r²SCAN predicts that Tl2HgSnTe4 (I-42m) has an electronic contribution to the dielectric constant of 13.74. r²SCAN predicts that La3Rh2P (Cmmm) has a density of 7.10 g/cm3, a decomposition energy ΔEd (compound minus competing phases) of 115 meV atom⁻¹, a cohesion energy of 5.38 eV atom⁻¹ and a total DOS at the Fermi energy of 0.28 per eV per atom. r²SCAN gives BaICl (P4/nmm) a mean atomic volume of 36.1 Å³/atom. Boltzmann equation in PET-MAD, on a structure that the potential relaxed and DFT didn't gives LaScSe3 (Pnma) (temperature: 300) a direction-averaged lattice thermal conductivity at 300 K from the phonon BTE with a machine-learning interatomic potential of 2.13 W/m-K, a phonon thermal conductivity in the direction of highest conductivity at 300 K from Boltzmann transport calculations with an ML potential of 2.37 W/m-K, a smallest eigenvalue of κ_lat (ML potential, phonon BTE, T = 300 K) of 1.94 W/m-K, a ratio of maximum to minimum directional lattice thermal conductivity at 300 K from the Boltzmann transport equation with a machine learning interatomic potential of 1.22, a mean lattice contribution to the thermal conductivity at 300 K with all elements monoisotopic (Boltzmann equation, machine-learnt potential) of 2.16 W/m-K and an average phonon broadening relative to mode frequency at 300 K from the BTE with a machine-learning force field of 1.5 %. r²SCAN gives PbMgZn2Te4 (R3m) a magnetization M of 0.00 Bohr magnetons per atom. PBEsol, at 300 K with vibrations predicts that NbOsSn (F-43m) has a vibrationally corrected PBEsol equilibrium volume at 300 K of 19.89 Å³/atom. PBEsol predicts that PbBi2S4 (R-3m) has a density of 6.82 g/cm3. Experimentally, PbBi2S4 (galenabismuthite, Pnma) has a density of 7.04 g/cm³ (298 K). r²SCAN, from the Fermi surface predicts that rock salt TaN has an average plasma frequency ωp of 10.51 eV. r²SCAN+rVV10 with independent particles and HSE06's gap, at long wavelengths gives Rb2SeBr4 (P4/mmm) a long-wavelength birefringence in the independent-particle approximation of 0.494 and a static refractive index in the independent-particle approximation of 1.96. an independent-particle absorption spectrum (r²SCAN+D4, shifted to HSE06's gap) gives NbOCl2 (C2) (remark: by direct transitions alone, 0.19 eV above the indirect gap) a photon energy at α = 1 × 10⁴ cm⁻¹ of 2.06 eV. Boltzmann equation in PET-OMat, on a structure that the potential relaxed and DFT didn't gives VRuAs (F-43m) (temperature: 300) a relative coherence contribution to the lattice thermal conductivity at 300 K (BTE, machine-learned potential) of 1 %, a relative contribution of four-phonon processes to the scattering of heat-carrying modes at 300 K, from the Boltzmann transport equation with a machine-learned potential of 5 % and a phonon mean free path at 50% cumulative lattice thermal conductivity at 300 K (BTE, machine-learning potential) of 60.4 nm. PBEsol predicts that LiPt (P63/mmc) has a room-temperature resistivity of 4.4 μΩ-cm. r²SCAN+rVV10 predicts that Cs2ZnInCl5 (I4/mcm) has a density of 3.63 g/cm3, a decomposition energy ΔEd (compound minus competing phases) of 66 meV atom⁻¹ and a cohesion energy of 3.13 eV atom⁻¹. PBEsol, from the optical spectrum predicts that LiMgAuIn (F-43m) (wavelength: 633, thickness: 10) has a ħω_p (Drude) of 7.12 eV. r²SCAN gives ScMg (Fd-3m) a mean atomic volume of 23.6 Å³/atom. PBEsol predicts that C49 TiGe2 has a room-temperature resistivity of 24.4 μΩ-cm. As measured, TiGe2 (Fddd) has a resistivity of 20 μΩ cm.